First-principles data

Q: What does transition-state theory on optB88-vdW//r2SCAN+rVV10 give for the reaction [C2H3O2]* + MoOCl4 → Cl* + [C2H3O2]MoOCl3 at a full inhibitor layer of acetic acid (bound by AcOH + OH* → C2H3O2* + H2O; 3.4 per nm²) on a-SiO$_{2}$ (4.1 OH/nm²) (1.45 nm² periodic slab, gas held at 10 Pa) (remark: not checked against measurements; an unconfirmed saddle; one patch of a glass that a learned potential made; the slab has a lower form; with estimated vibrations)?
A: The log10 of the net turnover frequency in s⁻¹ at 250 °C, neglecting competing reactions is -6.3, the log10 of the net turnover frequency in s⁻¹ at 400 °C, neglecting competing reactions is -5.2 and the log10 of the net turnover frequency in s⁻¹ at 550 °C, neglecting competing reactions is -4.4.

Q: What does transition-state theory on ωB97M-V//r2SCAN+rVV10 give for the reaction [C2H3O2]* + Mo(NtBu)2(NMe2)2 → NMe2* + [C2H3O2]Mo(NtBu)2(NMe2) (Mo(NtBu)2(NMe2)2 = bis(tert-butylimido)bis(dimethylamido)molybdenum) at a full inhibitor layer of acetic acid (bound by AcOH + NH2* → C2H3O2* + NH3; 4.3 per nm²) on amorphous Si$_{3}$N$_{4}$ surface with 4.3 NH$_{2}$ nm⁻² and 4.3 NH nm⁻² (1.16 nm² periodic slab, gas held at 10 Pa) (remark: not checked against measurements; an unconfirmed saddle; crowded by its periodic images; its edge-sharing tetrahedra may be unusually reactive; one patch of a glass that a learned potential made; other bonds change too; the slab has a lower form; with estimated vibrations)?
A: The log10 of the net turnover frequency in s⁻¹ at 150 °C, neglecting competing reactions is -19.9, the log10 of the net turnover frequency in s⁻¹ at 250 °C, neglecting competing reactions is -17.1 and the log10 of the net turnover frequency in s⁻¹ at 350 °C, neglecting competing reactions is -15.2.